First-principles data

* O segregant at the coincidence interface between Cu(111) and β-Si3N4(0001), one solute atom per 0.50 nm², matched at 9:1 surface cells, rotated by 0°, Si3N4 strained by -0.3% and -0.3%: r²SCAN (remark: not checked against measurements; an idealized interface, with no sites tried inside the Si3N4; the fracture surfaces are metastable; the conductor would break within itself first; includes a transfer of charge that parted faces wouldn't have) free-surface segregation energy (interstitial, bulk Cu reference, solute on the Si3N4 fracture face, negative = binding) -1.22 eV
* H segregated to the coincidence interface between Cu(111) and Mo(110), one solute atom per 1.11 nm², matched at 10:8 surface cells, rotated by 5.3°, Mo strained by 0.3% and -1.7%: r²SCAN (remark: not checked against measurements; an idealized interface, with no sites tried inside the Mo; the conductor would break within itself first) free-surface segregation energy from an interstitial site in bulk Cu (negative if bound) (solute on the Mo fracture surface) -1.20 eV